Computed values

[RPBE//rev-vdW-DF2] dissociation of adsorbed MoO2Br2 into adsorbed MoO2Br and Br on O-precovered Mo(110) (10.7 O atoms per nm²), 1.12 nm² cell (remark: the layer has a lower arrangement that the search missed; the barrier may be too high, as the path starts above the reactants' lowest state; the layer rearranges into a higher form than its reference, and a lower one may exist): ETS − E(gas-phase reactant) = -0.15 eV, transition-state destabilization relative to the clean surface, both energies referenced to the gas (positive = less stable) = 2.91 eV
[HSE06 + one-dimensional multiphonon theory] alpha-quartz SiO2 (P3221), Pt on Si's site, net spin 1 μB at charge +1 and 2 μB at charge 0 (remark: the spin is unsure; a lower electronic state was found; from an extrapolated curve; depends on where the coupling is taken; such values missed their lab check badly, and real capture can be far faster): direct non-radiative multiphonon capture cross-section for holes at 300 K, defect initially in charge state 0 = 1.4e-15 cm², direct non-radiative multiphonon capture cross-section for holes at 150 K, defect initially in charge state 0 = 1.8e-15 cm², direct non-radiative multiphonon capture cross-section for holes at 450 K, defect initially in charge state 0 = 1.3e-15 cm², direct multiphonon hole capture coefficient at 300 K for the defect in charge state 0 = 8.1e-09 cm³/s, activation energy of the hole capture cross section near 300 K for charge state 0 = -0.01 eV
[PBEsol ΔSCF on r2SCAN+rVV10 geometries] surface-hydroxylated m-HfO2(-111) (2.3 OH_t and 2.3 OH_br per nm²), Hf atom (in C3H9HfO3; bonded to 3 O, and to 2 O of the surface) of the adsorbed product of the step O-H* + Hf(OMe)4 → O-Hf(OMe)3* + MeOH, coverage 0.76 per nm² (remark: its lab check passed, but had no case like this; its calibration, in a metal, may not carry over; the product may have lower forms; less sure for a transition metal in a compound): Hf 4f7/2 XPS binding energy referred to the vacuum level of the surface before adsorption and calibrated to a single measured peak = 20.98 eV
[r2SCAN+rVV10] amorphous Al2O3 with 7.2 OH per nm², reaction O-H* + SiMe2(C2H4CF3)(NMe2) → O-SiMe2(C2H4CF3)* + HNMe2 (SiMe2(C2H4CF3)(NMe2) = (dimethylamino)dimethyl(3,3,3-trifluoropropyl)silane), 1.11 nm² cell (remark: one patch of a glass that a learned potential made; the saddle covers only part of the step; the slab has a lower form): partial charge of the reacting O atom at the transition state from Bader analysis = -1.66 e, partial charge of the reacting H atom at the transition state from Bader analysis = 0.49 e, partial charge of the reacting Si atom at the transition state from Bader analysis = 2.96 e, partial charge of the reacting N atom at the transition state from Bader analysis = -1.34 e
[rev-vdW-DF2 on r2SCAN+rVV10 geometries] vitreous Si4O5N2, reaction Si-N + HF → Si-F + H-N of one molecule with one Si-N bond, at one 1.62 Å bond picked for a low transition state, with the attacked Si bonded to 3 N and 1 O, and the leaving N to 2 Si at an angle of 142° to the bond (remark: barely checked against measurements; a learned potential made the glass; probably about 0.2 eV too low, to judge by coupled cluster on molecules; the highest of 3 saddles; the attacked bond doesn't fully break; a higher saddle may lie on the way): saddle-point energy (isolated molecule + pristine glass taken as zero) = -0.22 eV, activation energy relative to the molecule's lowest-energy state next to the bond = 0.27 eV
[r2SCAN+rVV10] fluorinated bixbyite In2O3(111) with 3.4 F/nm², reaction In* + 3 F* + 2 PMe3(g) → In vacancy + InF3(PMe3)2(g) at a top In atom (originally bonded to 3 O and 3 F), 1.78 nm² cell (remark: not checked against measurements): overall reaction energy per atom removed = 3.79 eV
[harmonic transition-state theory on optB88-vdW//rev-vdW-DF2] Ti(NH2)Br2(ads) → Ti(NH2)Br(ads) + Br(ads) on TiN(100) with mixed N/Ti termination (remark: the same calculation in rev-vdW-DF2 missed its lab check on barriers): lg(k_fwd/s⁻¹) at 200 °C = 5.5, lg(k_fwd/s⁻¹) at 300 °C = 6.7, lg(k_fwd/s⁻¹) at 400 °C = 7.6, lg(k_rev/s⁻¹) at 300 °C, site-normalised, unit coverages = 11.4
[optB88-vdW//r2SCAN+rVV10] clean (0001) facet of Ru, full inhibitor layer of trimethylamine (bound by NMe3 → C3H8N* + ½ H2), 1.57 nm² cell, 3.2 molecules per nm² (remark: r2SCAN+rVV10 missed its lab check on layers' densities and losses): mean reaction energy, ΔE_rxn, per molecule = -0.72 eV, energy change on re-adsorption of the most loosely bound inhibitor molecule = -0.31 eV